With optB88-vdW, we obtain for the cesium silver hydride Cs2Ag3H5 (space group No. 12) a harmonic average of the effective mass of holes over crystal directions of 1.266 m_0.
Calculations on the lanthanum yttrium selenide LaYSe3 (space group No. 43) with GGA-PBEsol yield a harmonic average of the effective mass of holes over crystal directions of 0.630 m_0, a modulus of rigidity (Hill average) of 20.55 GPa, a Young's modulus E in the Hill approximation of 52.44 GPa, a highest phonon frequency at q = 0 for the cell used in the calculation of 215.7 1/cm, an E_mix (ref. La2Se3 and Y2Se3, both Fddd) of 18.17 meV/atom and a Poisson's ratio (Voigt–Reuss–Hill average) of 0.276.
Calculations on the cesium rubidium potassium sulfide Cs2RbKS2 (space group No. 115) with SCAN+rVV10 yield a harmonic average of the effective mass of holes over crystal directions of 2.267 m_0 and an E_mix (ref. Rb3KS2 and Cs3KS2, both P-4m2) of 11.75 meV/atom.
With GGA-PBEsol, we obtain for PbSi5C6 (space group No. 25) a harmonic average of the effective mass of holes over crystal directions of 0.696 m_0, a modulus of rigidity (Hill average) of 154.1 GPa, a Young's modulus E in the Hill approximation of 366.6 GPa, a Poisson's ratio (Voigt–Reuss–Hill average) of 0.190 and a polycrystalline longitudinal sound velocity of 8.873 km/s.
With r²SCAN, we obtain for HgZn4S2Se3 (space group R3m) a harmonic average of the effective mass of holes over crystal directions of 0.336 m_0.
Calculations on Zn5SSe3Te (space group R3m) with r2SCAN+rVV10 yield a harmonic average of the effective mass of holes over crystal directions of 0.315 m_0.
With SCAN+rVV10, we obtain for the calcium gallium oxide Ca2Ga2O5 (space group No. 69) (remark: doubtful) a harmonic average of the effective mass of holes over crystal directions of 1.466 m_0.
With SG4, we obtain for Mg2SiGeAs4 (space group No. 82) a harmonic average of the effective mass of holes over crystal directions of 0.199 m_0, a modulus of rigidity (Hill average) of 24.15 GPa, a Young's modulus E in the Hill approximation of 63.92 GPa, an elastic modulus C11 of 93.68 GPa and an elastic modulus C12 of 46.23 GPa.